low-density amorphous InGaZnO$_{4}$ (5.24 g/cm³), In atom (bonded to 5 O and 1 H; to 5 O without the defect; 1.96 Å from the defect) at interstitial H (charge -1; as H on metal; nearest metals Zn at 1.6 Å, In at 2.0 Å, Ga at 2.9 Å, Ga at 3.1 Å and In at 3.3 Å) by HSE06 on r²SCAN geometries (remark: such values missed their lab check, which had only other elements; a learned potential made the glass; usually not the lowest form at this charge) → quadrupole coupling C_Q of ¹¹⁵In -89 MHz